First-principles data

Within r²SCAN+rVV10//rev-vdW-DF2, the surface reaction CFO_ads → CO_ads + F_ads on single-crystal Ru(0001) (remark: the same calculation in rev-vdW-DF2 missed its lab check) is found to have an energy barrier for the surface reaction from the adsorbed initial state of 0.25 eV. Within DD-PBE0 on HSE06 geometries, a Mn$_{\mathrm{i}}$ center in diamond cubic elemental silicon (charge +1, spin 2, about C3v symmetry, nucleus: Si with 4 Si at 2.36 to 2.41 Å and 1 Mn at 2.73 Å, 2.73 Å from the atom with the most spin, mean of 3 alike) (remark: the isotropic part lacks core polarization) is found to have an isotropic hyperfine constant a(²⁹Si) of -3.11 MHz and an anisotropic ²⁹Si hyperfine constant b (A∥ = a + 2b) of -1.81 MHz. The band of the skeletal bend at N bonded to two C and Hf (mixed with the skeletal bend at Hf bonded to five N; the lower in wavenumber of 2 such; one mode per cell) at the reacting site after the step N-H* + Hf(NEtMe)4 → N-Hf(NEtMe)3* + HNEtMe on (101)-oriented alpha-cristobalite SiO$_{2}$ with 4.9 surface NH$_{2}$ sites per nm² (computational cell 1.6 nm² in area) was studied in rev-vdW-DF2 (remark: such values missed their lab check in r2SCAN+rVV10; one of several forms of this termination; the product may have lower forms; less sure, as it couples to atoms that were held), where its harmonic normal-mode frequency equals 336 cm^-1. Gd-doped layered hexagonal AlN (16.7% of cation sites, layers held flat) (0% biaxial strain relative to the wurtzite phase's (0001) plane, one Al$_{40}$Gd$_{8}$N$_{48}$ SQS cell) was studied in r²SCAN+rVV10 (remark: not checked against measurements), where its a equals 3.227 Å and its lattice constant c equals 4.766 Å. Within PW6B95-D3(BJ)//ωB97X-D3(BJ), a reaction intermediate of RhCl(PF3)2 + AlI3 → RhI(PF3)2 + AlClI2 (ligand exchange, gas phase) (singlet, with both the old and the new bonds) (remark: not checked against measurements) is found to have an enthalpy at 298 K with respect to the infinitely separated reactants of -211.9 kJ mol⁻¹. Within DD-PBE0, F on O's site in amorphous In-Ga oxide (In:Ga = 1:1) (at an O site originally bonded to Ga at 1.84 Å, Ga at 1.86 Å, In at 2.08 Å) (remark: a learned potential made the glass; not checked against measurements; one site in one model; includes a lasting rearrangement of the glass) is found to have an E$_{CBM}$ - E(+1/-1) of -0.88 eV. HfCl4 adsorbed on a full inhibitor layer of acetic acid (bound by AcOH + OH* → C2H3O2* + H2O; 5.4 per nm²), less one molecule per cell, on amorphous Al$_{2}$O$_{3}$ with 7.2×10¹⁴ OH/cm² (1.11 nm² of surface per supercell) was studied in ωB97M-V//r²SCAN+rVV10 (remark: not checked against measurements; includes a rearrangement of the surface; one patch of a glass that a learned potential made; the reference layer relaxed to a lower form; the slab has a lower form), where its molecular E$_{ads}$, negative for exothermic adsorption equals -1.91 eV. an Ir monomer at a close-packed step on Ta(110) was studied in RPBE, where its relative energy of the lower-edge step site (terrace = 0) equals -0.488 eV. Within optB88-vdW//rev-vdW-DF2, the surface reaction CCHCHCHCC_ads → CCCHCHCC_ads + H_ads on single-crystal Mo(321) (remark: not checked against measurements) is found to have a reaction energy for separately adsorbed reactants and products of -0.16 eV. Within PBEsol on r²SCAN+rVV10 geometries, an isolated slab with 8 metal-atom layers built from bulk ferroelectric Pca21 HfO$_{2}$ in the (011) orientation (polar axis along c, under -1.5% biaxial strain, clean surfaces labeled by the as-cut polarization) (remark: not checked against measurements) is found to have an energy of the equally strained parent crystal relative to the unstrained bulk monoclinic (P21/c) phase of 78.7 meV per cation. Within HSE06 on r²SCAN geometries, an O atom (neighbours In at 2.06 Å (which has 4 O), In at 2.09 Å (6 O), Zn at 2.14 Å (5 O); 3.47 Å from the defect) at an O vacancy holding one H (charge 0; as H on metal; the missing O was bonded to 1 In, 1 Ga and 1 Zn; nearest metals Zn at 1.7 Å, In at 2.1 Å, Ga at 2.5 Å, Zn at 3.2 Å and Zn at 3.5 Å) in a-InGaZnO$_{4}$ (cooling rate 270 K/ps) (remark: a learned potential made the glass; this form is never the stable one in HSE06) is found to have a s-projected atomic spin population (PAW sphere) of 0.009 electrons and a p component of the local spin magnetization in the PAW sphere of 0.119 electrons. Within HSE06, Cl on O's site in amorphous In-Ga-Zn oxide (In:Ga:Zn = 1:3:2) (at an O site originally bonded to Ga at 1.85 Å, In at 2.09 Å, In at 2.09 Å) (remark: a learned potential made the glass; not checked against measurements; one site in one model) is found to have a ΔE for filling V_O with ½Cl$_{2}$ (q = 0 → +1, E$_{F}$ = E$_{CBM}$, negative if favorable) of -0.78 eV and a ΔE for filling V_O with ½Cl$_{2}$ (q = +2 → +1, E$_{F}$ = E$_{CBM}$, negative if favorable) of -0.99 eV. Within RPBE//r²SCAN+rVV10, the etch step *OH + *OH → *O + H2O(g) (H2O forming from OH and a neighbouring OH; once the site has reacted with 2 HF) on bare anatase TiO$_{2}$(101) surface (periodic surface cell, 1.16 nm² in area) (remark: not checked against measurements; other bonds change too; the initial surface may have a lower form) is found to have a reaction energy (to separated products), optimal site found of 0.36 eV. breakdown of CH$_{3}$C(C)O already adsorbed on cobalt (0001) into CH$_{3}$CO* and adsorbed C was studied in rev-vdW-DF2 (remark: this method missed its lab check), where its energy barrier for the surface reaction from the adsorbed initial state equals 0.78 eV. wurtzite GaN alloyed with Sc at 29.2% of the cation sites (σ = 0, Ga$_{34}$Sc$_{14}$N$_{48}$ SQS (one configuration), lowest path found for P reversal of 48 f.u., no constraint on the path) was studied in r²SCAN (remark: not checked against measurements), where its polarization reversal barrier equals 83.6 meV per formula unit. A C atom (bonded to 3 H and C; 3.4 Å above the adsorbate-free surface's top heavy atom; one of 2 alike) of intact adsorbed AlEt3 on bare Cu(111) (coverage 1.14 per nm²) was studied in r²SCAN ΔSCF on r²SCAN+rVV10 geometries (remark: not checked against measurements), where its core-level C 1s binding-energy shift (relative to C bonded to 3 H and C in gaseous AlEt3, after adding the adsorbate-free surface's work function) equals -1.36 eV, its initial-state part of the C 1s shift (relative to C bonded to 3 H and C in gaseous AlEt3, after adding the adsorbate-free surface's work function) equals 0.64 eV and its final-state (screening) part of the C 1s shift (relative to C bonded to 3 H and C in gaseous AlEt3, after adding the adsorbate-free surface's work function) equals -2.00 eV. Within ωB97M-V//ωB97X-D3(BJ), BF(OH)⁺ → OH⁺ + BF (gas phase) (remark: not checked against measurements) is found to have a 0 K dissociation energy of 9.40 eV. the conversion of one adsorbed N$_{2}$H$_{4}$ to 2 adsorbed NH$_{2}$ species on the rhodium (111) surface precovered by NH at an areal density of 7.9 per nm² (slab area 1.01 × 10⁻¹⁴ cm² per cell) was studied in harmonic transition-state theory on optB88-vdW//rev-vdW-DF2 (remark: the same calculation in rev-vdW-DF2 missed its lab check on clean surfaces' barriers; the layer rearranges into a higher form than its reference, and a lower one may exist; the barrier may be too high, as the path starts above the reactants' lowest state), where its 200 °C forward rate constant, log10(k/s⁻¹) equals 4.7, its 300 °C forward rate constant, log10(k/s⁻¹) equals 6.1, its 400 °C forward rate constant, log10(k/s⁻¹) equals 7.0 and its log10 k$_{b}$ (s⁻¹ per site, unit coverages) at 300 °C equals 4.2. aqueous [ZrCl(H2O)7]³⁺ (dodecahedral, singlet) was studied in B3LYP-D4/C-PCM with 12 explicit outer waters, where its average bond distance r(Zr–Cl) equals 2.546 Å, its average Zr–OH₂ bond length equals 2.240 Å, its no. of H-bonds donated to outer H₂O equals 13 and its number of HOH···solute hydrogen bonds from the outer waters equals 0.00. Within ωB97X-D3(BJ), gaseous Si(iBu)Cl3 (name: trichloro(isobutyl)silane) is found to have a Hirshfeld charge on Si of 0.36 e, a Hirshfeld charge on the isobutyl ligand of -0.02 e and a partial charge per Cl atom (Hirshfeld) of -0.11 e. the Si-terminated CoSi$_{2}$(111) slab with one Ir atom substituted for Si in its uppermost atomic plane (structural relaxation displaces iridium from the site) was studied in r²SCAN+rVV10 on rescaled rev-vdW-DF2 geometries (remark: the same calculation in rev-vdW-DF2 missed its lab check on pure metals; the thin clean slab is slightly more stable with its upper planes slid), where its substitution energy E$_{sub}$ (Ir on the Si site, elemental solid reference states) equals 0.60 eV and its energy change on moving the impurity to this site from an equivalent site 6.1 Å below the surface equals 0.19 eV. AlCp adsorbed on Al-terminated RuAl(100) was studied in RPBE//rev-vdW-DF2 (remark: the same calculation in rev-vdW-DF2 missed its lab check), where its formation energy (against AlCp(g)) equals -0.42 eV and its formation energy referenced to solid Al and gas-phase CH$_{4}$ and H$_{2}$ equals 6.80 eV. the gas-phase electron-impact dissociative ionization e + FeH(CO) → Fe(CO)⁺ + H + 2e was studied in PBE0-D3(BJ)//ωB97X-D3(BJ) (remark: not checked against measurements), where its thermochemical reaction threshold ΔE(0 K) equals 9.76 eV. (001)-oriented polar orthorhombic Hf$_{0.5}$Zr$_{0.5}$O$_{2}$ (space group Pca2_1) between short-circuited (110)-oriented molybdenum electrodes (8 cation planes thick, ordered alloy, bcc Mo strained to fit the film, abrupt single-domain model, polarization counted from cubic fluorite, with W in place of all the outermost cations and 1 O added for each outermost cation at its top interface, at the bottom electrode) was studied in PBEsol on r²SCAN+rVV10 geometries (remark: the same calculation in r2SCAN+rVV10 missed its lab check; includes any change in the interface's bonding), where its n-type SBH difference between polarization states (away from minus toward the electrode) equals 0.18 eV. Within r²SCAN-D4/SMD//B3LYP-D4, the aqueous oxidation of the Si-H bond of SiH(GeH3)2-H (a cluster model of SiGe) by peracetic acid (3 further explicit waters, etchant at 1 mol/L, one-step oxidation) (remark: this method missed its lab check; the change with temperature is unreliable; B3LYP-D4 and ωB97M-V disagree, so the saddle may be misplaced) is found to have a log10 of the reaction rate per bond in 1/s from the Eyring equation at 80 °C with 1 M etchant of 0.0. Within r²SCAN with HSE06 band edges, a B$_{\mathrm{Ti}}$ center in rhombohedral barium metatitanate (dopant-favourable growth limit, (Δμ_B, Δμ_Ti) = (-5.17, -8.25) eV with respect to the elements) (remark: not checked against measurements) is found to have a formation energy in the +3 charge state with the Fermi level at the valence band maximum of -0.12 eV, a formation energy in the +2 charge state with the Fermi level at the valence band maximum of 0.71 eV, a formation energy in the -1 charge state with the Fermi level at the valence band maximum of 3.53 eV and a defect formation energy E^f for a mid-gap Fermi level of 1.55 eV. A F$_{\mathrm{i}}$ center in ordered Hf$_{0.5}$Zr$_{0.5}$O$_{2}$ [P$\bar{1}$, No. 2] (ordered alloy, chemical potentials referenced to the elemental phases) was studied in HSE06 (remark: a lower state may be missing; the guest may have taken a host atom's site; not checked against measurements), where its formation energy in the +1 charge state with the Fermi level at the valence band maximum equals -2.26 eV. An O atom (bonded to 1 In and 2 Zn; 2.75 Å from the defect) at interstitial H (charge +1; as a hydroxyl; nearest metals Ga at 2.5 Å, Zn at 2.5 Å, Zn at 2.6 Å, Zn at 2.7 Å and In at 2.8 Å) in amorphous indium gallium zinc oxide with an atomic ratio of In:Ga:Zn = 1:1:4 was studied in HSE06 on r²SCAN geometries (remark: such values missed their lab check; a learned potential made the glass), where its ¹⁷O quadrupolar coupling constant C_Q equals 4.91 MHz. An O atom (neighbours Ga at 1.92 Å (which has 5 O), In at 2.09 Å (5 O), In at 2.16 Å (6 O), In at 2.47 Å (5 O); 3.69 Å from the defect) at an O vacancy (charge +2; the missing O was bonded to 2 In and 2 Ga; nearest metals In at 2.2 Å, Ga at 2.2 Å, Ga at 2.3 Å, In at 2.4 Å and In at 3.0 Å) in amorphous indium gallium zinc oxide with an atomic ratio of In:Ga:Zn = 3:2:1 was studied in LAK ΔSCF on r²SCAN geometries (remark: not checked against measurements; a learned potential made the glass; includes a lasting rearrangement of the glass; without the cell's charged background, about 0.2 eV higher per unit of positive charge), where its O 1s XPS binding energy shift vs. the mean over O atoms in the defect-free film equals -0.34 eV. Within rev-vdW-DF2, the decomposition of chemisorbed or physisorbed CH$_{3}$N(CH$_{3}$)CH$_{2}$CN(CH$_{2}$)CH$_{3}$ to surface-bound CH$_{3}$N(CH$_{3}$)CH$_{2}$CN(CH)CH$_{3}$ and H on Al/Co-terminated CoAl(110) (remark: this method missed its lab check) is found to have an energy barrier for the surface reaction from the adsorbed initial state of 0.36 eV. Within r²SCAN+rVV10, the etch step (*Ge)3GeH + HF(g) → (*Ge)3GeF + H2(g) (HF replacing H) on Ge(111), with one H on each top Ge atom (1.25 nm² cell) is found to have a new Ge-F bond length in the product of 1.77 Å. moly disilicide [I4/mmm, No. 139] (C11b crystal, compressed along [001], cell otherwise free to relax) was studied in r²SCAN (remark: past the first instability in r2SCAN), where its E$_{strain}$ at 30% compressive strain equals 4274.2 meV/atom.